Simulation summary

compound	symmetry	theory	net magnetic moment μ [μB per atom]
SrRhO3	No. 74	GGA-PBEsol	0.2